Calculated properties

Within rev-vdW-DF2, CH3N(CH3)CHCH2/Ni2Al3(10-11) (Al-terminated) is found to have a shortest C-Al distance (adsorbate C, surface Al) of 2.04 Å, a shortest N-Al distance (adsorbate N, surface Al) of 2.11 Å, a C-C bond length of the adsorbed species of 1.54 Å and a longest C-N bond length in the adsorbate of 1.55 Å.

HCO adsorbed on Al/Cu-terminated η2-CuAl(001) (axes b < c < a) was studied in rev-vdW-DF2, where its shortest C-Al distance (adsorbate C, surface Al) equals 2.01 Å, its shortest O-Al distance (adsorbate O, surface Al) equals 1.87 Å, its r(C–H) within the adsorbate equals 1.11 Å and its r(C–O) within the adsorbate equals 1.29 Å.

CH3CC/NiAl(100) (Al-terminated) was studied in rev-vdW-DF2, where its shortest C-Al distance (adsorbate C, surface Al) equals 1.99 Å, its shortest C-Ni distance (adsorbate C, surface Ni) equals 2.19 Å, its maximum C–C bond distance in the adsorbate equals 1.51 Å and its r(C–H) within the adsorbate equals 1.10 Å.

Cp adsorbed on Al-terminated D023-ZrAl3(110) was studied in rev-vdW-DF2, where its shortest C-Al distance (adsorbate C, surface Al) equals 2.23 Å and its maximum C–C bond distance in the adsorbate equals 1.47 Å.

ring adsorbate cyclo[CCHCHCHCH] on θ-CuAl2(101) (Al/Cu-terminated) was studied in rev-vdW-DF2, where its shortest C-Al distance (adsorbate C, surface Al) equals 1.97 Å, its shortest C-Cu distance (adsorbate C, surface Cu) equals 2.19 Å, its maximum C–C bond distance in the adsorbate equals 1.49 Å and its longest C-H bond length in the adsorbate equals 1.10 Å.

Within rev-vdW-DF2, CH2CCHCCH(ads) on (Al,Ir)-terminated IrAl(110) with preadsorbed Al (11.7 nm⁻²) (1.02 nm² cell) (remark: the surface itself rearranges; an adsorbed state may be short-lived) is found to have a shortest C-Al distance (adsorbate C, surface Al) of 1.99 Å, a longest C-H bond length in the adsorbate of 1.11 Å and a maximum C–C bond distance in the adsorbate of 1.46 Å.

Within rev-vdW-DF2, C2H4 adsorbate on the clean (111) surface of aluminum (coverage 0.91 per nm², intact) is found to have a shortest adsorbate–surface C–Al distance of 2.05 Å.